HISS run on near-interfacial H_i defect in an a-SiO2/a-InGaZnO4 stack, 4.1 Å into the amorphous SiO2 from interface 2, bonded to 1 O at charge +1, bonded to 1 Si at charge -1 (remark: one site in one model; a metastable level in HSE06; not converged with the cell's size; the same calculation in HSE06 missed its lab check) finished: transition level above valence band of amorphous InGaZnO4 (0/-1) = 2.95 eV